{"compound": "alpha-Al2O3", "system": "Cl_O–Y_Al complex, ground-state configuration in each charge state", "method": "hybrid DFT (HSE06)", "remark": "not checked against measurements", "relaxation volume at charge +1, Fermi level at the top of the valence band [Å3]": 23.0, "relaxation volume for q = +1, E_F at the CBM [Å3]": 31.2, "gradient of formation energy against tensile biaxial strain, (001) plane, charge +1, p-type limit (E_F at VBM) [meV/%]": -630, "lowest slope of formation energy vs. tensile strain among defect orientations, uniaxial stress along [100], charge +1, Fermi level at the valence band maximum [meV/%]": -244, "max ∂E_form/∂ε for [100] uniaxial stress, tension positive, maximum taken over orientations, charge state q = +1, ε_F = VBM [meV/%]": -197}